We ran r2SCAN+rVV10 on an N atom (in a molecule with no bond to the surface; bonded to 2 C and Zr; one of 3 alike) of intact adsorbed ZrCp(NMe2)3 on OH-terminated amorphous SiO2 (4.1 OH nm⁻²) (at a coverage of 0.69/nm²) (remark: one small patch, and a learned potential made the glass; the surface is metastable, as it has a lower form; at best metastable, as a reacted form is lower) and found that its N-C bond length (min) is 1.44 Å, its longest N-C bond distance is 1.46 Å, its N-Zr bond distance is 2.03 Å and its vertical position with respect to the top non-H surface atom prior to adsorption is 3.0 Å.